DFT results

Calculations on LiGd(CN2)2 [P21/m] with HSE yield a calculated band gap of 4.31 eV.